PbSb2Te4 (R-3m, rhombohedral), temperature: 900, bands: hse06, doping: 20
functional: Boltzmann transport with scattering in proportion to the density of states (r²SCAN's bands fitted to HSE06's, with spin-orbit coupling)
thermopower at 900 K for electron doping of 10²⁰ cm⁻³ in the DOS scattering model: -17 μV K⁻¹
Seebeck coefficient α at 900 K for 10²⁰ cm⁻³ hole doping with relaxation time τ ∝ 1/DOS: 14 μV K⁻¹

InSbSe4 (P2/m, monoclinic), temperature: 900, bands: hse06, doping: 20
functional: Boltzmann transport with scattering in proportion to the density of states (r²SCAN's bands fitted to HSE06's, with spin-orbit coupling)
thermopower at 900 K for electron doping of 10²⁰ cm⁻³ in the DOS scattering model: -120 μV K⁻¹
Seebeck coefficient α at 900 K for 10²⁰ cm⁻³ hole doping with relaxation time τ ∝ 1/DOS: -87 μV K⁻¹